Relaxed structures from a DFT study of these cases, among others:
- the reaction 1/2 Cl2(g) → Cl(surface) on Mo(110), with half a layer of O in threefold hollows (2×1), after adsorbing 3.6 Cl per nm²
- the reaction Cl(g) → Cl(surface) on Mo(110), with half a layer of O in threefold hollows (2×1), after adsorbing 3.6 Cl per nm²
- the reaction HCl(g) → Cl(surface) + 1/2 H2(g) on Mo(110), with half a layer of O in threefold hollows (2×1), after adsorbing 3.6 Cl per nm²
- the removal of one surface atom as Mo(g) on Mo(110), with half a layer of O in threefold hollows (2×1), after adsorbing 3.6 Cl per nm²
- the removal of one surface atom as MoO2Cl2(g) on Mo(110), with half a layer of O in threefold hollows (2×1), after adsorbing 3.6 Cl per nm²
- the reaction 1/2 Cl2(g) → Cl(surface) on Mo(110), with half a layer of O in threefold hollows (2×1), after adsorbing 7.2 Cl per nm²
- the reaction Cl(g) → Cl(surface) on Mo(110), with half a layer of O in threefold hollows (2×1), after adsorbing 7.2 Cl per nm²
- the reaction HCl(g) → Cl(surface) + 1/2 H2(g) on Mo(110), with half a layer of O in threefold hollows (2×1), after adsorbing 7.2 Cl per nm²

They can include metastable forms and reference structures, such as a clean host or a free molecule. Learned potentials proposed many of the starting structures, and made any amorphous part.

The starting surface (Mo64O8), relaxed in r2SCAN+rVV10 with the first 32 atoms held:
72
Lattice="10.8912 0 0 -3.6304 10.2683 0 0 0 27" pbc="T T F"
Mo 0.908 1.284 2
Mo 3.63 1.284 2
Mo 6.353 1.284 2
Mo 9.076 1.284 2
Mo 0 3.851 2
Mo 2.723 3.851 2
Mo 5.446 3.851 2
Mo 8.168 3.851 2
Mo -0.908 6.418 2
Mo 1.815 6.418 2
Mo 4.538 6.418 2
Mo 7.261 6.418 2
Mo -1.815 8.985 2
Mo 0.908 8.985 2
Mo 3.63 8.985 2
Mo 6.353 8.985 2
Mo 0 0 4.223
Mo 2.723 0 4.223
Mo 5.446 0 4.223
Mo 8.168 0 4.223
Mo -0.908 2.567 4.223
Mo 1.815 2.567 4.223
Mo 4.538 2.567 4.223
Mo 7.261 2.567 4.223
Mo -1.815 5.134 4.223
Mo 0.908 5.134 4.223
Mo 3.63 5.134 4.223
Mo 6.353 5.134 4.223
Mo -2.723 7.701 4.223
Mo 0 7.701 4.223
Mo 2.723 7.701 4.223
Mo 5.446 7.701 4.223
Mo 3.611 1.298 6.431
Mo 9.057 1.298 6.43
Mo 2.704 3.865 6.43
Mo 8.15 3.865 6.43
Mo 1.796 6.432 6.431
Mo 7.242 6.432 6.43
Mo 0.889 8.999 6.431
Mo 6.335 8.999 6.431
Mo 0.902 1.291 6.484
Mo 6.348 1.292 6.485
Mo -0.005 3.858 6.484
Mo 5.44 3.858 6.484
Mo -0.913 6.426 6.484
Mo 4.532 6.425 6.484
Mo -1.82 8.993 6.485
Mo 3.625 8.992 6.485
Mo 5.338 0.081 8.631
Mo 10.783 0.082 8.631
Mo 4.43 2.646 8.632
Mo 9.876 2.645 8.632
Mo 3.521 5.214 8.63
Mo 8.966 5.215 8.63
Mo 2.615 7.782 8.633
Mo 8.06 7.779 8.632
Mo 1.835 2.538 8.698
Mo 7.282 2.539 8.699
Mo 0.927 5.105 8.698
Mo 6.372 5.105 8.698
Mo 0.019 7.671 8.699
Mo 5.465 7.672 8.698
Mo -0.887 10.239 8.699
Mo 4.558 10.24 8.698
O 1.307 0.915 9.81
O 6.752 0.916 9.811
O 0.394 3.482 9.81
O 5.841 3.482 9.81
O -0.512 6.048 9.81
O 4.934 6.049 9.81
O -1.42 8.616 9.81
O 4.027 8.617 9.811

The surface at one coverage (Cl4Mo64O8), relaxed in r2SCAN+rVV10 with the first 32 atoms held:
76
Lattice="10.8912 0 0 -3.6304 10.2683 0 0 0 27" pbc="T T F"
Mo 0.908 1.284 2
Mo 3.63 1.284 2
Mo 6.353 1.284 2
Mo 9.076 1.284 2
Mo 0 3.851 2
Mo 2.723 3.851 2
Mo 5.446 3.851 2
Mo 8.168 3.851 2
Mo -0.908 6.418 2
Mo 1.815 6.418 2
Mo 4.538 6.418 2
Mo 7.261 6.418 2
Mo -1.815 8.985 2
Mo 0.908 8.985 2
Mo 3.63 8.985 2
Mo 6.353 8.985 2
Mo 0 0 4.223
Mo 2.723 0 4.223
Mo 5.446 0 4.223
Mo 8.168 0 4.223
Mo -0.908 2.567 4.223
Mo 1.815 2.567 4.223
Mo 4.538 2.567 4.223
Mo 7.261 2.567 4.223
Mo -1.815 5.134 4.223
Mo 0.908 5.134 4.223
Mo 3.63 5.134 4.223
Mo 6.353 5.134 4.223
Mo -2.723 7.701 4.223
Mo 0 7.701 4.223
Mo 2.723 7.701 4.223
Mo 5.446 7.701 4.223
Mo 3.624 1.274 6.416
Mo 6.325 1.306 6.423
Mo 5.454 3.845 6.431
Mo 8.146 3.872 6.407
Mo -0.922 6.434 6.435
Mo 7.267 6.433 6.407
Mo -1.811 8.985 6.432
Mo 0.885 8.981 6.402
Mo 0.918 1.276 6.48
Mo 9.069 1.286 6.5
Mo 0.021 3.843 6.504
Mo 2.765 3.814 6.465
Mo 1.843 6.392 6.488
Mo 4.571 6.403 6.48
Mo 3.64 8.976 6.509
Mo 6.363 8.977 6.458
Mo 8.118 0.062 8.598
Mo 4.504 2.404 8.607
Mo 9.928 2.595 8.6
Mo 0.957 5.121 8.599
Mo 6.492 5.247 8.581
Mo 2.723 7.671 8.59
Mo 8.147 7.702 8.589
Mo -0.862 10.226 8.608
Mo 1.769 10.161 8.644
Mo 10.872 0.01 8.737
Mo 7.228 2.717 8.681
Mo -1.777 5.116 8.659
Mo 3.743 5.081 8.721
Mo 0.035 7.716 8.697
Mo 1.825 2.512 8.793
Mo 5.455 7.73 8.811
O 6.749 0.996 9.735
O 5.506 3.811 9.68
O 0.293 1.668 9.848
O 2.214 4.247 9.84
O -0.36 6.023 9.801
O 3.979 6.762 9.844
O -1.435 8.67 9.793
O 5.755 9.471 9.867
Cl 6.892 6.741 10.635
Cl 1.579 8.555 10.647
Cl 3.205 1.512 10.651
Cl 8.735 3.44 10.651

The surface at one coverage (Cl8Mo64O8), relaxed in r2SCAN+rVV10 with the first 32 atoms held:
80
Lattice="10.8912 0 0 -3.6304 10.2683 0 0 0 27" pbc="T T F"
Mo 0.908 1.284 2
Mo 3.63 1.284 2
Mo 6.353 1.284 2
Mo 9.076 1.284 2
Mo 0 3.851 2
Mo 2.723 3.851 2
Mo 5.446 3.851 2
Mo 8.168 3.851 2
Mo -0.908 6.418 2
Mo 1.815 6.418 2
Mo 4.538 6.418 2
Mo 7.261 6.418 2
Mo -1.815 8.985 2
Mo 0.908 8.985 2
Mo 3.63 8.985 2
Mo 6.353 8.985 2
Mo 0 0 4.223
Mo 2.723 0 4.223
Mo 5.446 0 4.223
Mo 8.168 0 4.223
Mo -0.908 2.567 4.223
Mo 1.815 2.567 4.223
Mo 4.538 2.567 4.223
Mo 7.261 2.567 4.223
Mo -1.815 5.134 4.223
Mo 0.908 5.134 4.223
Mo 3.63 5.134 4.223
Mo 6.353 5.134 4.223
Mo -2.723 7.701 4.223
Mo 0 7.701 4.223
Mo 2.723 7.701 4.223
Mo 5.446 7.701 4.223
Mo 3.633 1.284 6.429
Mo 9.078 1.284 6.429
Mo -0.044 3.852 6.409
Mo 5.402 3.852 6.409
Mo -1.791 9.002 6.44
Mo 3.655 9.002 6.44
Mo 0.925 1.275 6.453
Mo 6.371 1.275 6.453
Mo 2.706 3.856 6.482
Mo 8.152 3.856 6.482
Mo -0.89 6.402 6.493
Mo 1.861 6.375 6.454
Mo 4.556 6.402 6.493
Mo 7.307 6.375 6.454
Mo 0.955 8.961 6.465
Mo 6.401 8.961 6.465
Mo 1.771 2.502 8.595
Mo 4.48 2.498 8.635
Mo 7.216 2.502 8.595
Mo 9.926 2.498 8.635
Mo 0.21 7.645 8.55
Mo 5.655 7.645 8.55
Mo 0.096 0.002 8.703
Mo 5.541 0.002 8.703
Mo 0.674 4.888 8.661
Mo 6.119 4.888 8.661
Mo -2.446 7.828 8.704
Mo 2.999 7.828 8.704
Mo -0.777 10.25 8.709
Mo 4.668 10.25 8.709
Mo 3.172 5.266 9.006
Mo 8.618 5.266 9.006
O 1.603 6.573 9.567
O 7.049 6.573 9.567
O -0.843 4.186 9.739
O 4.603 4.186 9.739
O 3.049 1.655 9.818
O 8.495 1.655 9.818
O -2.195 9.415 9.876
O 3.251 9.415 9.876
Cl 0.296 1.647 10.557
Cl 5.742 1.647 10.557
Cl 0.518 9.286 10.562
Cl 5.963 9.286 10.562
Cl -1.287 6.822 10.697
Cl 4.159 6.822 10.697
Cl 1.906 4.195 10.825
Cl 7.351 4.195 10.825

The surface at one coverage (Cl12Mo64O8, net moment 0.6 μB), relaxed in r2SCAN+rVV10 with the first 32 atoms held:
84
Lattice="10.8912 0 0 -3.6304 10.2683 0 0 0 27" pbc="T T F"
Mo 0.908 1.284 2
Mo 3.63 1.284 2
Mo 6.353 1.284 2
Mo 9.076 1.284 2
Mo 0 3.851 2
Mo 2.723 3.851 2
Mo 5.446 3.851 2
Mo 8.168 3.851 2
Mo -0.908 6.418 2
Mo 1.815 6.418 2
Mo 4.538 6.418 2
Mo 7.261 6.418 2
Mo -1.815 8.985 2
Mo 0.908 8.985 2
Mo 3.63 8.985 2
Mo 6.353 8.985 2
Mo 0 0 4.223
Mo 2.723 0 4.223
Mo 5.446 0 4.223
Mo 8.168 0 4.223
Mo -0.908 2.567 4.223
Mo 1.815 2.567 4.223
Mo 4.538 2.567 4.223
Mo 7.261 2.567 4.223
Mo -1.815 5.134 4.223
Mo 0.908 5.134 4.223
Mo 3.63 5.134 4.223
Mo 6.353 5.134 4.223
Mo -2.723 7.701 4.223
Mo 0 7.701 4.223
Mo 2.723 7.701 4.223
Mo 5.446 7.701 4.223
Mo 6.367 1.319 6.416
Mo 9.051 1.305 6.409
Mo 2.753 3.89 6.426
Mo 8.165 3.881 6.411
Mo 1.802 6.415 6.431
Mo 4.548 6.442 6.43
Mo 7.254 6.452 6.449
Mo 6.333 9.017 6.441
Mo 0.898 1.311 6.469
Mo 3.678 1.277 6.455
Mo -0.009 3.85 6.45
Mo 5.427 3.894 6.455
Mo -0.929 6.405 6.464
Mo -1.829 8.98 6.484
Mo 0.903 8.977 6.484
Mo 3.601 8.994 6.459
Mo 7.997 0.079 8.632
Mo 1.802 2.463 8.607
Mo 7.188 2.616 8.563
Mo -1.83 5.191 8.601
Mo 2.631 7.705 8.644
Mo -1.108 10.037 8.615
Mo 10.682 0.13 8.663
Mo 9.792 2.569 8.698
Mo 0.983 5.053 8.688
Mo 6.343 5.165 8.699
Mo 3.594 5.277 8.67
Mo -0.026 7.605 8.688
Mo 5.387 7.788 8.663
Mo 8.025 7.727 8.774
Cl 4.048 1.613 8.915
O 0.451 3.339 9.708
O 3.964 8.731 9.736
O 1.324 0.886 9.814
O -0.4 5.916 9.813
O 5.008 6.153 9.831
O 6.814 1.098 9.866
O -1.392 8.529 9.866
O 6.104 3.568 9.955
Cl 7.849 5.969 10.587
Cl 1.345 8.404 10.551
Cl 6.726 8.872 10.598
Cl 2.453 5.067 10.783
Cl 8.967 2.794 11.066
Mo 6.529 2.26 11.517
Cl 4.331 1.696 11.965
Cl 7.274 0.322 12.737
Cl 6.42 4.122 12.961
Mo 7.237 2.11 14.209
Cl 9.083 3.351 14.5
Cl 5.397 2.455 15.428
Cl 8.016 0.556 15.738

The surface at one coverage (Cl12Mo64O8, net moment 2.5 μB), relaxed in r2SCAN+rVV10 with the first 32 atoms held:
84
Lattice="10.8912 0 0 -3.6304 10.2683 0 0 0 27" pbc="T T F"
Mo 0.908 1.284 2
Mo 3.63 1.284 2
Mo 6.353 1.284 2
Mo 9.076 1.284 2
Mo 0 3.851 2
Mo 2.723 3.851 2
Mo 5.446 3.851 2
Mo 8.168 3.851 2
Mo -0.908 6.418 2
Mo 1.815 6.418 2
Mo 4.538 6.418 2
Mo 7.261 6.418 2
Mo -1.815 8.985 2
Mo 0.908 8.985 2
Mo 3.63 8.985 2
Mo 6.353 8.985 2
Mo 0 0 4.223
Mo 2.723 0 4.223
Mo 5.446 0 4.223
Mo 8.168 0 4.223
Mo -0.908 2.567 4.223
Mo 1.815 2.567 4.223
Mo 4.538 2.567 4.223
Mo 7.261 2.567 4.223
Mo -1.815 5.134 4.223
Mo 0.908 5.134 4.223
Mo 3.63 5.134 4.223
Mo 6.353 5.134 4.223
Mo -2.723 7.701 4.223
Mo 0 7.701 4.223
Mo 2.723 7.701 4.223
Mo 5.446 7.701 4.223
Mo 6.367 1.317 6.411
Mo 9.052 1.304 6.41
Mo 2.752 3.89 6.428
Mo 8.164 3.881 6.41
Mo 1.8 6.416 6.43
Mo 4.547 6.442 6.428
Mo 7.255 6.452 6.449
Mo 6.334 9.016 6.441
Mo 0.897 1.311 6.469
Mo 3.68 1.278 6.463
Mo -0.011 3.85 6.452
Mo 5.426 3.894 6.453
Mo -0.929 6.405 6.464
Mo -1.829 8.979 6.484
Mo 0.901 8.978 6.486
Mo 3.602 8.994 6.457
Mo 7.997 0.077 8.629
Mo 1.792 2.46 8.606
Mo 7.188 2.614 8.554
Mo -1.831 5.189 8.6
Mo 2.63 7.703 8.644
Mo -1.112 10.037 8.614
Mo 10.682 0.13 8.665
Mo 9.788 2.573 8.704
Mo 0.981 5.051 8.691
Mo 6.346 5.168 8.694
Mo 3.592 5.28 8.668
Mo -0.027 7.605 8.691
Mo 5.388 7.787 8.66
Mo 8.027 7.728 8.776
Cl 4.042 1.619 8.945
O 0.446 3.34 9.715
O 3.963 8.728 9.729
O 1.323 0.884 9.819
O 6.812 1.093 9.848
O -0.402 5.916 9.814
O 5.008 6.151 9.827
O -1.391 8.53 9.87
O 6.127 3.574 9.96
Cl 7.848 5.964 10.589
Cl 1.347 8.399 10.552
Cl 6.722 8.87 10.595
Cl 2.46 5.055 10.784
Cl 8.976 2.776 11.114
Mo 6.586 2.284 11.504
Cl 4.289 1.745 12.054
Cl 7.227 0.366 12.776
Cl 6.386 4.105 13.031
Mo 5.761 1.92 14.077
Cl 4.836 0.018 14.926
Cl 4.155 3.123 15.158
Cl 7.474 2.203 15.501

The surface at one coverage (Cl16Mo64O8, net moment 1.7 μB), relaxed in r2SCAN+rVV10 with the first 32 atoms held:
88
Lattice="10.8912 0 0 -3.6304 10.2683 0 0 0 27" pbc="T T F"
Mo 0.908 1.284 2
Mo 3.63 1.284 2
Mo 6.353 1.284 2
Mo 9.076 1.284 2
Mo 0 3.851 2
Mo 2.723 3.851 2
Mo 5.446 3.851 2
Mo 8.168 3.851 2
Mo -0.908 6.418 2
Mo 1.815 6.418 2
Mo 4.538 6.418 2
Mo 7.261 6.418 2
Mo -1.815 8.985 2
Mo 0.908 8.985 2
Mo 3.63 8.985 2
Mo 6.353 8.985 2
Mo 0 0 4.223
Mo 2.723 0 4.223
Mo 5.446 0 4.223
Mo 8.168 0 4.223
Mo -0.908 2.567 4.223
Mo 1.815 2.567 4.223
Mo 4.538 2.567 4.223
Mo 7.261 2.567 4.223
Mo -1.815 5.134 4.223
Mo 0.908 5.134 4.223
Mo 3.63 5.134 4.223
Mo 6.353 5.134 4.223
Mo -2.723 7.701 4.223
Mo 0 7.701 4.223
Mo 2.723 7.701 4.223
Mo 5.446 7.701 4.223
Mo 0.902 1.299 6.447
Mo 3.643 1.287 6.432
Mo 6.337 1.288 6.42
Mo 8.193 3.841 6.391
Mo 0.017 3.85 6.433
Mo -0.903 6.419 6.431
Mo 4.541 6.426 6.448
Mo 7.292 6.41 6.417
Mo 0.928 8.976 6.407
Mo 3.648 8.986 6.434
Mo 9.096 1.277 6.478
Mo 2.73 3.822 6.474
Mo 5.459 3.846 6.511
Mo 1.852 6.399 6.487
Mo -1.802 8.975 6.509
Mo 6.359 8.953 6.453
Mo 7.531 2.36 8.488
Mo 1.781 2.577 8.49
Mo 0.329 7.504 8.537
Mo 5.43 7.684 8.457
Mo 2.755 0 8.609
Mo 5.423 0.022 8.573
Mo 10.682 0.093 8.618
O 9.066 1.158 8.554
Mo 6.425 5.131 8.584
Mo -1.781 5.163 8.571
O 1.843 6.3 8.572
Mo 3.51 5.273 8.689
Mo 8.183 7.647 8.712
Mo 4.557 2.535 8.763
O 7.766 3.996 9.589
Cl 3.62 8.871 9.579
Cl -0.006 3.755 9.688
O 0.458 9.147 9.657
O -2.393 9.427 9.709
O 4.971 4.331 9.814
Cl 6.087 1.552 10.487
Cl -1.196 6.726 10.472
Cl 2.874 2.4 10.733
Cl 6.316 7.108 10.762
Cl 9.94 0.232 11.101
Cl 3.019 5.863 11.107
Mo 1.351 0.638 11.233
Mo 5.213 5.079 11.963
O -1.325 9.558 12.095
O 4.571 3.334 12.511
Cl 7.398 4.518 12.476
Cl 0.765 2.269 12.919
Mo 1.998 0.262 13.676
Cl 4.997 6.491 13.865
Mo 4.255 4.184 14.093
Cl 2.176 4.926 14.55
Cl 3.565 1.733 14.683
Cl -0.396 8.838 14.671
Cl 7.357 9.869 14.655
Cl 5.78 3.922 15.729

The surface at one coverage (Cl16Mo64O8, net moment 1.9 μB), relaxed in r2SCAN+rVV10 with the first 32 atoms held:
88
Lattice="10.8912 0 0 -3.6304 10.2683 0 0 0 27" pbc="T T F"
Mo 0.908 1.284 2
Mo 3.63 1.284 2
Mo 6.353 1.284 2
Mo 9.076 1.284 2
Mo 0 3.851 2
Mo 2.723 3.851 2
Mo 5.446 3.851 2
Mo 8.168 3.851 2
Mo -0.908 6.418 2
Mo 1.815 6.418 2
Mo 4.538 6.418 2
Mo 7.261 6.418 2
Mo -1.815 8.985 2
Mo 0.908 8.985 2
Mo 3.63 8.985 2
Mo 6.353 8.985 2
Mo 0 0 4.223
Mo 2.723 0 4.223
Mo 5.446 0 4.223
Mo 8.168 0 4.223
Mo -0.908 2.567 4.223
Mo 1.815 2.567 4.223
Mo 4.538 2.567 4.223
Mo 7.261 2.567 4.223
Mo -1.815 5.134 4.223
Mo 0.908 5.134 4.223
Mo 3.63 5.134 4.223
Mo 6.353 5.134 4.223
Mo -2.723 7.701 4.223
Mo 0 7.701 4.223
Mo 2.723 7.701 4.223
Mo 5.446 7.701 4.223
Mo 3.647 1.272 6.421
Mo 6.347 1.285 6.424
Mo 8.184 3.841 6.399
Mo 0.01 3.852 6.433
Mo -0.913 6.419 6.424
Mo 7.277 6.406 6.421
Mo 0.923 8.975 6.4
Mo 3.641 8.986 6.432
Mo 0.913 1.298 6.457
Mo 9.11 1.265 6.476
Mo 2.729 3.826 6.456
Mo 5.455 3.842 6.525
Mo 1.85 6.399 6.477
Mo 4.544 6.432 6.457
Mo -1.806 8.976 6.525
Mo 6.359 8.96 6.455
O 9.07 1.149 8.544
Mo 7.578 2.379 8.513
Mo 1.821 2.567 8.477
O 1.808 6.281 8.544
Mo 0.318 7.514 8.514
Mo 5.448 7.703 8.475
Mo 2.779 0.043 8.624
Mo 5.461 0.036 8.562
Mo -1.8 5.17 8.562
Mo 6.41 5.177 8.624
Mo 10.71 0.087 8.677
Mo 4.568 2.559 8.707
Mo 3.448 5.219 8.678
Mo -2.693 7.693 8.706
Cl 0.011 3.744 9.613
O 7.756 4.01 9.613
Cl 3.641 8.877 9.617
O 0.495 9.145 9.614
O 4.898 4.276 9.808
O -2.363 9.409 9.807
Cl 6.047 1.575 10.466
Cl -1.215 6.708 10.465
Cl 2.559 1.729 10.748
Cl 6.189 6.865 10.742
Cl 10.085 0.6 11.059
Cl 2.821 5.735 11.057
Mo 5.006 4.948 11.924
Mo -2.254 10.075 11.923
Cl 7.147 4.258 12.533
O 7.823 8.344 12.536
Cl -0.113 9.38 12.529
O 4.191 3.224 12.553
Cl 1.192 1.242 13.875
Cl 4.836 6.399 13.867
Mo 3.997 4.178 14.044
Mo -3.272 9.285 14.033
Cl 1.866 4.805 14.427
Cl 5.484 9.895 14.421
Cl 5.333 3.613 15.766
Cl -1.939 8.721 15.757
